Computed values

Q: What does PET-OMAD-S (machine-learned potential) give for orthorhombic BaIrAs$_{2}$ [Cmcm, orthorhombic]?
A: The ΔH$_{f}$ is -0.72 eV per atom.

Task: estimate the DFT-r2SCAN result for $\mathrm{As_{S}}$ (site 2 of 2) in monoclinic Cu$_{2}$HgSnS$_{3}$Te [Cm, monoclinic] (site fraction 1/12).
Answer: energy of substitution 0.98 eV

Q: What does DFT-HSE06 give for a thin (11-20)-oriented layer of Cs$_{3}$K$_{2}$AuAs$_{2}$ (ca. 9 Å thick, in the ordered crystal's own setting)?
A: The calculated band gap is 0.54 eV.

Q: What does DFT-PBEsol give for tetragonal LaRhNiGa$_{2}$ [P4/nmm, tetragonal]?
A: The N(E) within ~0.4 eV of E$_{F}$ is 0.598 states/eV per atom.